[optB86b-vdW] MnAu2Sn6 (Immm), (001) surface, 7.1 Å film: net moment = 0.26 μB per atom
[DFT (PBEsol)] AlC2Hf(110) surface (P4/mmm), 13.5-Å-thick slab: density of states within about 0.2 eV of the Fermi level = 0.595 states/eV per atom
[vdW-DF-C09] AsAuSi (P1), Bi_Si (site 2 of 2), 1 in every 12 substituted: theoretical widest gap near the Fermi level = 0.259 eV, theoretical gap between filled and empty levels = 0.000 eV
[hybrid DFT (HSE06)] Hf6PtSe2(10-10) surface (P-62m), 12.8-Å-thick slab: density of states within about 0.2 eV of the Fermi level = 0.533 states/eV per atom
[DFT (PBEsol)] Be12Fe (I4/mmm), Pt_Fe, 1 in every 4 substituted: substitution energy = -0.92 eV
[SG4] beta-HNSr(110) surface, 10.4-Å-thick slab (remark: doubtful: it includes the strain energy of another functional's geometry): surface energy = 0.51 J/m²
[DFT (LDA)] Ca3O8V2 (C2/m), K_Ca (site 1 of 2), doped with 16.7% potassium (remark: doubtful): net spin moment of the cell = 0.000 μB, largest spin moment on one atom = 0.000 μB
[DFT (r2SCAN)] CdO(001) surface (Fm-3m), 21.2-Å-thick slab: electron affinity = 4.88 eV
[DFT (PBEsol)] B2CNi2Sc, (100) slab, thickness: approx. 8 Å, indexing: ordered cell, substitution: Cu for outermost Ni: mean distance to the nearest neighbour = 1.791 Å, height between the outermost atoms = 6.874 Å, distance from a replaced site to the nearest atom of the rest of the film = 2.055 Å
[DFT (r2SCAN)] Nb2WCo9 (P4/mmm), Ta substituting for Nb, 1 in 8: lattice constant a = 3.589 Å, lattice constant c = 10.75 Å, mean distance from the doped site to its 12 nearest neighbours = 2.549 Å, change in volume per atom = -0.013 %
[DFT (PBEsol)] Cu2InAlS4 (I-42m), (100) surface, 8.1 Å film: electron affinity = 4.16 eV
[DFT (PBEsol)] Ga3Ni4SiY2 (P-4m2), V_Y^0, 30-atom host supercell, chemical potentials taken from the elemental phases: defect formation energy = 4.49 eV
[DFT (r2SCAN)] Co4Hf8SbSn3 (Cm): energy of formation = -0.37 eV per atom
[DFT (r2SCAN)] RbAgCl3 (C2/c): volume = 29.8 Å³ per atom
[r²SCAN+D3(BJ)] CN3Nb2Ti2(110) surface (P4/mmm), 10.8-Å-thick slab: density of states within about 0.2 eV of the Fermi level = 0.389 states/eV per atom
[vdW-DF2] Cu2GeO3 (Cc) (remark: doubtful: the gap is so narrow that the bands may be inverted): mean electron mass = 0.61 electron masses